Computed values

| crystal | case | theory | remark | result |
|---|---|---|---|---|
| reaction Ir(CH2CH)(acac)* → Ir(acac)* + CH2CH* on Ir(100) | acac: acetylacetonate | optB88-vdW//rev-vdW-DF2 | the same calculation in rev-vdW-DF2 missed its lab check | Ea from the adsorbed reactant 0.69 eV |
| reaction Rh(MeCp)(chd)* → Rh(MeCp)* + chd* on Rh(100) | chd: 1,3-cyclohexadiene | optB88-vdW//rev-vdW-DF2 | the same calculation in rev-vdW-DF2 missed its lab check; an adsorbed state has a lower form, perhaps behind a barrier; the path may rise further; only an estimate, as no saddle converged | Ea from the adsorbed reactant 0.56 eV |
| H2O* → OH* + H* over Mo(110) carrying 1.1 PhMe/nm² | simulation cell of 1.75 nm² in the surface plane | rev-vdW-DF2 | this method missed its lab check on clean surfaces' barriers | Ea from the adsorbed reactant 0.39 eV; activation energy of the reverse reaction from the separately adsorbed products 1.83 eV |
| bond scission of adsorbed RuO3(OH) that gives RuO4* and H* on ruthenium (10-11) | - | r2SCAN+rVV10//rev-vdW-DF2 | the same calculation in rev-vdW-DF2 missed its lab check; a bond is so stretched that an adsorbate may be little more than its pieces; the barrier may be far too high, as the path may not begin at the reactant's lowest pose | Ea from the adsorbed reactant 1.28 eV |
| reaction Co(EtCp)2* → Co(EtCp)* + (EtCp)* on Si-terminated CoSi2(111) precovered with 4.7 I per nm² | simulation cell of 1.49 nm² in the surface plane | r2SCAN+rVV10//rev-vdW-DF2 | the same calculation in rev-vdW-DF2 missed its lab check on clean surfaces' barriers; includes a transfer of charge that depends on the cell, and is probably overstated; DFT didn't follow the whole path | Ea from the adsorbed reactant 2.10 eV |
| reaction Cu(acac)2* → Cu(acac)* + acac* on Al-terminated θ-CuAl2(001) | acac: acetylacetonate | RPBE//rev-vdW-DF2 | the surface itself rearranges; the saddle has no imaginary mode on a rigid slab; it probably has a faster way to split; an earlier saddle may be higher | Ea from the adsorbed reactant 0.27 eV |
| reaction Ni(EtCp)2* → Ni(EtCp)* + (EtCp)* on Al-terminated NiAl(100) | - | RPBE//rev-vdW-DF2 | DFT didn't follow the whole path | Ea from the adsorbed reactant 0.58 eV; Ea,app (from the gas-phase reactant) -0.09 eV |
| *CH2NC → *CHNC + *H on the Al/Ru-terminated RuAl(110) facet | - | optB88-vdW//rev-vdW-DF2 | the same calculation in rev-vdW-DF2 missed its lab check; the barrier may be far too high, as the path may not begin at the reactant's lowest pose | Ea from the adsorbed reactant 0.59 eV |